## TiSi<sub>2</sub>O<sub>6</sub> in the amorphous state, one Ar atom
rev-vdW-DF2 on r²SCAN+rVV10 geometries results
remark: not checked against measurements; a learned potential made the glass; in some cells counted from a lower form of the glass
migration barrier from the lowest-energy site to the highest saddle point on the most favorable path through the glass, median across 5 simulation cells: 1.60 eV